First-principles data

When a neutral O vacancy in Lu2BiO2 (I4/mmm) (O-rich) is calculated with r2SCAN, the formation energy before relaxation is 6.80 eV.
We ran r2SCAN on a neutral S monovacancy in chalcopyrite AIS (I-42d, no. 122) (S-rich chemical potentials) and found that its formation energy before relaxation is 3.16 eV and its change in total magnetic moment is 0.0 μB.
When a neutral Ni monovacancy in LaNiSn (Pnma, no. 62) (Ni-rich chemical potentials) is calculated with r2SCAN, the formation energy before relaxation is 0.91 eV and the change in total magnetic moment is 0.0 μB.
When a neutral Hf monovacancy in Hf2Al (I4/mcm, no. 140) (Hf-rich chemical potentials) is calculated with r2SCAN, the formation energy before relaxation is 4.18 eV.
When a neutral P monovacancy in Ca2Co12P7 (P-6, no. 174) (phosphorus-rich growth, 1e site at fractional coordinates 2/3, 1/3, 0) is calculated with r2SCAN, the formation energy before relaxation is 3.61 eV and the change in total magnetic moment is 1.3 μB.
We ran r2SCAN on a neutral O vacancy in cubic SrTiO3 (Pm-3m) (O-rich) and found that its formation energy before relaxation is 6.50 eV and its change in total magnetic moment is 0.0 μB.
When a neutral S vacancy in AgPS3 (C2/m) (site 4i at 0.32 0 0.95, S-rich) is calculated with r2SCAN, the formation energy before relaxation is 1.39 eV and the change in total magnetic moment is 0.0 μB.
We ran r2SCAN on a neutral O monovacancy in zinc orthostannate (Cmmm, no. 65) (Wyckoff position 4j (0, 0.28, 0.5), O-rich limit) (remark: Another defect let the crystal relax to a form that is 15 meV per atom lower, so the crystal is unstable at 0 K, and these numbers are for the undistorted form) and found that its formation energy before relaxation is 4.25 eV and its change in total magnetic moment is 0.0 μB.